crystal, space group, case, functional, remark, ΔE_sub [eV]
In3Ga3As4Sb2, "P3m1, no. 156", "Se substitutional on Sb (next to 4 Ga), sublattice concentration 1/6", GGA-PBEsol, doubtful, -0.2
ordered TiS0.5Se1.5, "P3m1, no. 156", "Te substitutional on Se (site 2 of 3), sublattice concentration 1/12", PET-MAD-S 1.6 (machine-learned potential), doubtful: it includes the strain energy of another functional's geometry, 0.7
Si2CGe, "P3m1, no. 156", "P substitutional on Ge, sublattice concentration 1/9", LAK, doubtful: it includes the strain energy of another functional's geometry, -0.8
Cs3TaO8, "I-42m, no. 121", "F substitutional on O (site 1 of 2), sublattice concentration 1/16", r2SCAN meta-GGA, -, -2.7
ordered Ge0.7Si0.3, "Cm, no. 8", "P substitutional on Si (next to 3 Ge and 1 Si), sublattice concentration 1/9", PW91, doubtful: it includes the strain energy of another functional's geometry, 0.5
HfZrGeTiO8, "I-4, no. 82", "Nb substitutional on Hf, sublattice concentration 1/4", AM05, doubtful: it includes the strain energy of another functional's geometry, 3.7
Sc6FeSb2, "P-62m, no. 189", "Sn substitutional on Sb, sublattice concentration 1/6", PET-OMAD-S (machine-learned potential), -, 0.6
ordered Mg0.4Zn0.6Te, "R3m, no. 160", "As substitutional on Te (site 4 of 5), sublattice concentration 1/20", r2SCAN meta-GGA, doubtful: it includes the strain energy of another functional's geometry, 1.9
copper, -, "substitutional Ag atom, sublattice concentration 1/27", PET-OMAD-S (machine-learned potential), -, 0.4
CuAu-ordered Al0.5Ga0.5N, -, "Si substitutional on N, sublattice concentration 1/16", PET-OMat-S (machine-learned potential), -, 6.4
Cd2HgS3, "Imm2, no. 44", "In substitutional on Cd, biaxial ε_∥ = -0.75% on (001), doping level 1/10", r2SCAN meta-GGA, doubtful: it includes the strain energy of another functional's geometry, 0.6
Ru2Al3, "I4/mmm, no. 139", "In substitutional on Al (next to 9 Al and 5 Ru), sublattice concentration 1/27", GGA-PBE, doubtful: it includes the strain energy of another functional's geometry, 2.0